{"formula": "Ag5Li3", "sg": "P4/mmm", "case": "-1% biaxial strain in the (110) plane", "xc": "v2-sregTM", "mean density of states in a window of roughly ±0.2 eV centred on E_F [states/eV per atom]": 0.345}
{"formula": "Cs2RuI6", "sg": "Fm-3m", "xc": "LDA", "mean density of states in a window of roughly ±0.2 eV centred on E_F [states/eV per atom]": 0.944, "degree of spin polarisation around E_F [%]": -75.86, "highest spin magnetic moment among all atomic sites [μ_B]": 1.312}
{"formula": "VTiNbS6", "sg": "Cm", "xc": "rev-vdW-DF2", "mean density of states in a window of roughly ±0.2 eV centred on E_F [states/eV per atom]": 0.558, "degree of spin polarisation around E_F [%]": 0.37, "highest spin magnetic moment among all atomic sites [μ_B]": 0.923}
{"formula": "Sc4S2SeTe3", "sg": "Imm2", "xc": "BEEF-vdW", "mean density of states in a window of roughly ±0.2 eV centred on E_F [states/eV per atom]": 0.506}
{"formula": "Mo3Sb", "sg": "Pm-3n", "case": "+3% biaxial strain in the (001) plane", "xc": "r²SCAN", "mean density of states in a window of roughly ±0.2 eV centred on E_F [states/eV per atom]": 0.697, "energy difference ΔE with respect to the unstrained lattice [meV/atom]": 37.96, "average of the two in-plane principal stresses (tension taken as positive) [GPa]": 11.72}
{"formula": "Gd2BiO2", "sg": "I4/mmm", "case": "+1% biaxial strain in the (001) plane", "xc": "HSE12s", "mean density of states in a window of roughly ±0.2 eV centred on E_F [states/eV per atom]": 0.111, "degree of spin polarisation around E_F [%]": -1.87, "highest spin magnetic moment among all atomic sites [μ_B]": 6.958, "energy difference ΔE with respect to the unstrained lattice [meV/atom]": 2.423, "average of the two in-plane principal stresses (tension taken as positive) [GPa]": 1.794}
{"formula": "VPd3", "sg": "Pm-3m", "case": "+4.5% uniaxial strain along [001]", "xc": "r2SCAN+SOC", "remark": "doubtful: the cells may be in different spin or electronic states, so their differences needn't come from the stated change", "mean density of states in a window of roughly ±0.2 eV centred on E_F [states/eV per atom]": 0.871, "highest spin magnetic moment among all atomic sites [μ_B]": 1.648}
{"formula": "ScNiBi2", "sg": "P4/nmm", "case": "at 1 GPa", "xc": "r²SCAN", "mean density of states in a window of roughly ±0.2 eV centred on E_F [states/eV per atom]": 0.584}